Formula  Space group  Theory  Result
C3H10N2TeZn  Pbcm, #57  r²SCAN+rVV10  conduction-band density-of-states effective mass 0.72 m₀; NC (300 K) 1.5e+19 cm⁻³; energy of the next conduction band above the lowest one 0.52 eV; hole effective mass mh* 2.6 m₀; hole DOS effective mass 5.3 m₀; hole effective density of states (Nv) at 300 K 3e+20 cm⁻³
Li4IrO5  I4/m, #87  r2SCAN  conduction-band density-of-states effective mass 12 m₀; NC (300 K) 1.1e+21 cm⁻³; CB1–CB2 separation within the CBM spin channel 0.00 eV; hole effective mass mh* 7.1 m₀; hole DOS effective mass 15 m₀; hole effective density of states (Nv) at 300 K 1.5e+21 cm⁻³